First-principles data

[r2SCAN meta-GGA] RbScGeBr2Cl4 (space group C2): average distance between Cl and its 2 nearest neighbours = 2.578 Å, average distance between Br and its 2 nearest neighbours = 2.736 Å
[DFT (PBEsol)] Br2Cl4InRbSn (space group C2): average distance between Cl and its 2 nearest neighbours = 2.676 Å, average distance between Br and its 2 nearest neighbours = 2.833 Å
[r²SCAN+rVV10] CdClIO2Pb2 (space group Cm): average distance between Cl and its 2 nearest neighbours = 2.714 Å, average distance between I and its 2 nearest neighbours = 3.089 Å
[r2SCAN meta-GGA] ClO3ScSe (space group P21/m): average distance between Cl and its 2 nearest neighbours = 2.537 Å
[r2SCAN meta-GGA] BiBrCl5HgRb (space group P1): average distance between Cl and its 2 nearest neighbours = 2.741 Å
[r2SCAN meta-GGA] Br4Cl2CsSbZn (space group C2): average distance between Cl and its 2 nearest neighbours = 2.562 Å, average distance between Br and its 2 nearest neighbours = 2.733 Å